DFT results

Calculations on NbSi3C2Ge2 in Amm2 with GGA-PBE yield a density of electronic states g(E) within roughly 0.2 eV on either side of the Fermi level of 0.331 states/eV per atom.
Calculations on Rb4EuMg3F12 in R-3m with PBE+U yield a volume per atom of 17.4 Å^3/atom.
With PBE+D3(BJ), we obtain for Hf2S3Se in P3m1 an E_form of -1.40 eV atom⁻¹.
Calculations on a sheet of ZrSnSSe3 with GGA-PBEsol yield a WF of 5.89 eV.